DFT results

We ran HSE on interstitial In near the interface of amorphous Al2O3 on amorphous InGa3Zn2O8 (2.8 Å into the amorphous InGa3Zn2O8 from interface 1, bonded to 6 O at charge +3, bonded to 1 Ga + 3 O at charge +1) (remark: one site in one model; one charge is only metastable; the glass itself may hold the carrier; includes a wider rearrangement of the stack; not converged with the cell's size; this method missed its lab check; includes rebonding) and found that its energy of the vertical +2 → +3 charge transition level measured from the valence band edge of amorphous InGa3Zn2O8 is 1.66 eV, its structural relaxation energy after vertical charging, q = +2 to q = +3 is 1.32 eV and its mass-weighted atomic displacement on charge capture or emission, ΔQ (+3/+2) is 14.4 amu^½ Å.